At the HSE06+BSE level, monoclinic LiH3O2 (C2/m, No. 12) (-0.75% biaxial strain in the (001) plane) shows a binding energy of the lowest direct exciton of 1.298 eV, an energy of the lowest bright exciton of 5.792 eV and a refractive index at 589 nm with excitons of 1.579. Experimentally, unstrained LiH3O2 (monoclinic, C2/m) has a refractive index of 1.46 (at 589 nm, least principal value, 298 K).
According to DFT (r2SCAN), HfTi2Pt4Sb4 (Fmm2) has a volume of 21.9 Å³ per atom.
According to DFT-PBEsol, ZrHfCu (P4/mmm) has a computed band gap of 0.00 eV.
According to vdW-DF3-opt2, Cs2PbBr4 (C2/m) (remark: doubtful: it includes the strain energy of another functional's geometry) has a formation energy of -1.69 eV per atom.
According to DFT (r2SCAN), orthorhombic Al2In2SbTe3 (Imm2, No. 44) has a density of states within about 0.2 eV of the Fermi level of 0.327 states/eV per atom.
At the DFT (r2SCAN) level, NbMoGa6 (P4/mmm) shows a transverse speed of sound in a polycrystal of 3.185 km/s and an elastic Debye temperature of 423.6 K.
At the hybrid DFT (HSE06) level, monoclinic Al2Se3S2 (Cm, No. 8) (+2% uniaxial strain along [010], other dimensions held) shows a mean distance to the nearest neighbour of 2.336 Å, a shortest distance from Se to its first shell of neighbours of 2.455 Å and a longest distance from Se to its first shell of neighbours of 2.849 Å.
According to optB86b-vdW, CaBiSeS (R3m) has a density of states within about 0.2 eV of the Fermi level of 0.586 states/eV per atom and a mean Fermi velocity of 4.047 10⁵ m/s.
At the DFT (r2SCAN) level, tetragonal Pd7In (I4/mmm, No. 139) (at 2.5 GPa) shows a volume of 15.3 Å³ per atom.
At the HSE06+BSE level, tetragonal CsInSe (P4/nmm, No. 129) shows a median energy of the optical transitions of 3.289 eV.
At the DFT (r2SCAN) level, rhombohedral MgCdSSe (R3m, No. 160) (+1.5% uniaxial strain along [0001], other dimensions held) shows an energy relative to the unstrained cell of 1.622 meV/atom and a uniaxial stress, positive in tension of 1.336 GPa.
According to r²SCAN0, tetragonal MnBiO4 (I4_1/amd, No. 141) (spins up-up-down-down) has a largest spin moment on one atom of 1.979 μB and an energy relative to the parallel start of -0.213 meV per Mn atom.
According to DFT (r2SCAN), monoclinic SnGe4Se5 (C2/m, No. 12) has a volume of 23.2 Å³ per atom.
At the PET-OMat-S (machine-learned potential) level, In5P3As2 (C2) shows a lowest optical phonon at the zone centre (negative if imaginary) of 65.68 cm⁻¹.
At the BEEF-vdW level, TlRhS2 (R3m) (remark: without LO-TO splitting) shows a highest zone-center phonon frequency of 295 cm⁻¹.
According to SevenNet-l3i5 (machine-learned potential), tetragonal TiMnFe2Ir2Al2 (P-4m2, No. 115) has an elastic constant C44 of 107.0 GPa, a Poisson's ratio (Hill average) of 0.360, a longitudinal speed of sound in a polycrystal of 5.738 km/s, a transverse speed of sound in a polycrystal of 2.686 km/s and an elastic Debye temperature of 382.7 K.
At the rVV10 level, orthorhombic C6H2Cl2N2O (P2_12_12_1, No. 19) (on the lattice of C6H2Br2N2O) (remark: doubtful) shows a hole mass (harmonic mean over directions) of 8.904 m_e.
At the HSE06+D3 level, CAl4Cl6O (R3m) (at 2 GPa) shows a change in volume of -12.45 %.
According to EAM (force field), monoclinic CoFe (C2/m, No. 12) (+3% biaxial strain in the (001) plane) (remark: doubtful: this method may have relaxed the cell to another structure than the given one) has an energy relative to the unstrained cell of -12.50 meV/atom and a mean in-plane stress, positive in tension of -1.656 GPa.
At the DFT-PBEsol level, RuO2 (P42/mnm) (+2.25% shear strain between [100] and [001]) shows a density of states within about 0.2 eV of the Fermi level of 0.589 states/eV per atom, an energy relative to the unstrained cell of 1.867 meV/atom and a shear stress of 2.593 GPa.
At the GLLB-SC level, monoclinic Ga2S3 (gallium sesquisulfide) (Cm, No. 8) (+1.6% uniaxial strain along [001], other dimensions held) shows a mean electron effective mass of 0.38 electron masses.
At the DFT-PBEsol level, monoclinic NiB2O4 (nickel metaborate) (C2/c, No. 15) (spins up-down-up-down) shows a mean distance to the nearest neighbour of 1.546 Å.
According to DFT-PBEsol, Mn2Al5Ga (Pbam) (remark: not the ground state) has a volume of 13.9 Å³ per atom.
At the PET-OMat-S (machine-learned potential) level, LiHf2Cl6 (P-31m) shows a volume of 22.0 Å³ per atom.